Computed values

crystal; symmetry; theory; computed band gap [eV]
GdFe2Si2; I4/mmm; DFT (r2SCAN); 0.0